PBEsol ΔSCF on r2SCAN+rVV10 geometries gives a surface Ti atom (bonded to 5 O, and to O of the adsorbate; 0.8 Å below the adsorbate-free surface's top heavy atom) beside intact adsorbed CoCp(CO)2 on bare anatase TiO2(101) (coverage 0.86 per nm²) (remark: its lab check passed, but had no case like this; less sure, as electrons probably drifted into a level that the hole pulls down; less sure for a transition metal in a compound) a ΔE<sub>B</sub>(Ti 2p3/2) relative to the substrate line of -0.03 eV.

RPBE ΔSCF on r2SCAN+rVV10 geometries gives a surface Ti atom (bonded to 5 N, and to W of the adsorbate; level with the adsorbate-free surface's top heavy atom) beside the adsorbed product of the step W(CO)6 → W(CO)5* + CO* on bare TiN(100) (coverage 0.86 per nm²) (remark: its lab check passed, but had no case like this; the program warned about the relaxation's electronic state; the product may have lower forms) a ΔE<sub>B</sub>(Ti 2p3/2) relative to the substrate line of 0.22 eV.

r2SCAN ΔSCF on r2SCAN+rVV10 geometries gives a surface Ti atom (bonded to H and 7 Si, and to B of the adsorbate; level with the adsorbate-free surface's top heavy atom) beside intact adsorbed BH3 on bare (001) surface of C54-TiSi<sub>2</sub> (at a coverage of 0.64/nm²) (remark: its lab check passed, but had no case like this; the thin slab distorts; the surface is metastable, as it has a lower form; a bond of the surface opens) a ΔE<sub>B</sub>(Ti 2p3/2) relative to the substrate line of 0.53 eV, a ΔBE_initial(Ti 2p3/2) vs. substrate peak of 0.96 eV and a final-state term of ΔE<sub>B</sub>(Ti 2p3/2) relative to the substrate peak of -0.43 eV.